Calculated properties

Calculations on an O atom (bonded to 4 Zn at 1.91 to 2.10 Å; 6.5 Å into the amorphous InGaZn4O7 from the interface) in a stack of amorphous Al2O3 on an amorphous InGaZn4O7 substrate with HSE06 (remark: one small model of the interface) yield an IAO atomic charge of oxygen in the electronic ground state of -1.39 e.